Calculated properties

Formula & Symmetry & Case & Theory & Remark & Result & experiment \\
\hline
Ti3NbC2N2 & Pm, No. 6 & - & r2SCAN meta-GGA & - & a-axis length 6.122 Å; lattice parameter b 4.325 Å; c 6.845 Å & - \\
Mg3Ir2RhSn3 & P-62m, No. 189 & - & r2SCAN meta-GGA & - & a-axis length 7.538 Å; c 3.268 Å & - \\
In7P6Sb & Cm, No. 8 & Cd_In center (site 5 of 7), substitution level 1/21 & r2SCAN meta-GGA & - & a-axis length 7.298 Å; lattice parameter b 4.213 Å; c 24.58 Å; mean dopant-site bond length (CN = 4) 2.681 Å; atomic volume change ΔΩ/Ω0 -0.570 % & - \\
Ba2Au2SnAs & P-6m2, No. 187 & Ge_As center, substitution level 1/4 & r2SCAN meta-GGA & - & a-axis length 4.625 Å; c 9.727 Å; mean dopant-site bond length (CN = 3) 2.590 Å; atomic volume change ΔΩ/Ω0 0.468 % & - \\
ZrMoO5 & C2/c, No. 15 & - & r2SCAN meta-GGA & - & a-axis length 8.260 Å; lattice parameter b 8.181 Å; c 7.812 Å; β (conventional cell) 119.0 deg & - \\
NaVF4 & P2_1/c, No. 14 & O_F center (site 3 of 4), substitution level 1/32 & r2SCAN meta-GGA & - & a-axis length 7.831 Å; lattice parameter b 5.308 Å; c 7.475 Å; mean dopant-site bond length (CN = 2) 1.770 Å; atomic volume change ΔΩ/Ω0 -0.427 % & - \\
chalcopyrite CdSiAs2 & I-42d & - & DFT (PBEsol) & - & a-axis length 5.890 Å; c 10.96 Å & a = 5.884, c = 10.882 Å (chalcopyrite, 298 K) \\
Hf3Zr5N8 & P3m1, No. 156 & - & r2SCAN meta-GGA & - & a-axis length 3.170 Å; c 21.86 Å & - \\
Ni4ZnO5 & - & (001) slab, thickness ≈ 7 Å, indexed as {110} in the underlying cubic cell & DFT (PBEsol) & not the ground state & a-axis length 2.934 Å; lattice parameter b 4.182 Å; avg. NN distance rNN 1.986 Å; geometric thickness (center to center of the outermost atoms) 5.712 Å & - \\
PbSn2HgTe4 & P2/m, No. 10 & In_Sn center (site 2 of 2), 25% In substitution & r2SCAN meta-GGA & - & a-axis length 7.718 Å; lattice parameter b 4.457 Å; c 7.804 Å; mean dopant-site bond length (CN = 6) 3.091 Å; atomic volume change ΔΩ/Ω0 -1.042 % & - \\
BaGa2Se4 & Cccm, No. 66 & S_Se center (site 1 of 2), substitution level 1/16 & r2SCAN meta-GGA & - & a-axis length 6.282 Å; lattice parameter b 11.37 Å; c 11.45 Å; mean dopant-site bond length (CN = 2) 2.302 Å; atomic volume change ΔΩ/Ω0 -0.666 % & - \\
AuPb3 & I-42m, No. 121 & Si_Pb center (2-fold site), 8.33% Si substitution & r2SCAN meta-GGA & - & a-axis length 12.02 Å; c 5.951 Å; mean dopant-site bond length (CN = 2) 2.502 Å; atomic volume change ΔΩ/Ω0 -2.308 % & - \\
Y3CoTe & P21/m & - & DFT (PBEsol) & - & a-axis length 7.994 Å; lattice parameter b 3.875 Å; c 8.349 Å; crystal density 6.061 g/cm^3; avg. NN distance rNN 2.823 Å; β (conventional cell) 106.2 deg & - \\
SnGe9Si2 & P-4m2, No. 115 & In_Sn center, substitution level 1/4 & r2SCAN meta-GGA & - & a-axis length 4.019 Å; c 17.24 Å; mean dopant-site bond length (CN = 4) 2.597 Å; atomic volume change ΔΩ/Ω0 -0.075 % & - \\
HfRuNiZn & Pmmm, No. 47 & Co_Ni center, substitution level 1/8 & r2SCAN meta-GGA & - & a-axis length 3.349 Å; lattice parameter b 4.097 Å; c 4.153 Å; mean dopant-site bond length (CN = 12) 2.735 Å; atomic volume change ΔΩ/Ω0 -0.175 % & - \\
VMo2NbSe8 & P-6m2, No. 187 & P_Se center (site 4 of 4), substitution level 1/24 & r2SCAN+D3(BJ) & - & a-axis length 3.356 Å; c 25.46 Å; mean dopant-site bond length (CN = 3) 2.445 Å; atomic volume change ΔΩ/Ω0 -0.478 % & - \\
CaCu2O3 & Pmmn, No. 59 & H_O center (4-fold site), 16.7% H substitution & r2SCAN meta-GGA & - & a-axis length 4.060 Å; lattice parameter b 10.02 Å; c 3.465 Å; mean dopant-site bond length (CN = 2) 1.634 Å; atomic volume change ΔΩ/Ω0 -3.695 % & - \\
Sr4SSe3 & P2/c, No. 13 & - & r2SCAN meta-GGA & - & a-axis length 7.615 Å; lattice parameter b 8.794 Å; c 7.612 Å & - \\
δ-Al3Ni2 & P-3m1, No. 164 & As_Ni center, substitution level 1/18 & r2SCAN meta-GGA & - & a-axis length 4.035 Å; c 4.869 Å; mean dopant-site bond length (CN = 11) 2.662 Å; atomic volume change ΔΩ/Ω0 1.541 % & - \\
Mn3Ge & P63/mmc & In substituting for Ge, 16.7% In & DFT (PBEsol) & - & a-axis length 5.126 Å; c 4.128 Å; mean dopant-site bond length (CN = 12) 2.630 Å; atomic volume change ΔΩ/Ω0 2.199 % & - \\
MgCuP & P4/nmm, No. 129 & Si_P center, 12.5% Si substitution & r2SCAN meta-GGA & - & a-axis length 3.832 Å; c 6.153 Å; mean dopant-site bond length (CN = 9) 2.589 Å; atomic volume change ΔΩ/Ω0 0.624 % & - \\
AuAl & I4/mcm, No. 140 & Ni_Al center, substitution level 1/16 & r2SCAN meta-GGA & - & a-axis length 8.768 Å; c 4.731 Å; mean dopant-site bond length (CN = 6) 2.587 Å; atomic volume change ΔΩ/Ω0 -0.767 % & - \\
Ga3Al4P3Sb4 & Cm, No. 8 & - & DFT (PBEsol) & - & a-axis length 17.96 Å; lattice parameter b 4.136 Å; c 10.12 Å & - \\
Ti6C5F & C2/m, No. 12 & - & r2SCAN meta-GGA & - & a-axis length 5.362 Å; lattice parameter b 9.260 Å; c 5.344 Å & - \\
In3GaSe4 & P3m1, No. 156 & - & r2SCAN+D3(BJ) & - & a-axis length 3.951 Å; c 16.72 Å & - \\
MgFeIr2 & P4/mmm, No. 123 & Mn_Fe center, substitution level 1/8 & DFT (PBEsol) & - & a-axis length 2.742 Å; c 7.340 Å; mean dopant-site bond length (CN = 12) 2.606 Å; atomic volume change ΔΩ/Ω0 0.024 % & - \\
Pt2Al3 & P-3m1 & V substituting for Pt, 1 in 18 & r2SCAN meta-GGA & - & a-axis length 4.221 Å; c 5.196 Å; mean dopant-site bond length (CN = 11) 2.715 Å; atomic volume change ΔΩ/Ω0 0.595 % & - \\
Zr4CuP & P4/mcc, No. 124 & - & r2SCAN meta-GGA & - & a-axis length 6.499 Å; c 5.355 Å & - \\
Sr2GeSe4 & Ama2 & P substituting for Se (3-fold site), 1 in 16 & HSE06 hybrid DFT & - & a-axis length 10.34 Å; lattice parameter b 10.67 Å; c 7.477 Å; avg. dopant–NN distance 2.294 Å; atomic volume change ΔΩ/Ω0 -0.401 % & - \\
WSTe & - & As substituting for Te in a sheet, 1 in 12 & r2SCAN meta-GGA & - & a-axis length 3.357 Å; lattice parameter b 5.788 Å; geometric thickness (center to center of the outermost atoms) 3.782 Å; mean dopant-site bond length (CN = 3) 2.565 Å; change in the in-plane area per atom -0.515 % & - \\
Cd2HgMgTe4 & P1 & - & HSE06 hybrid DFT & - & a-axis length 4.630 Å; lattice parameter b 8.000 Å; c 8.002 Å; crystal density 5.707 g/cm^3; avg. NN distance rNN 2.819 Å; average distance d_avg from Mg to the 4 nearest atoms 2.800 Å & - \\
Sc3Cu7Zn2 & R-3m & - & r2SCAN meta-GGA & - & a-axis length 4.998 Å; c 24.17 Å & - \\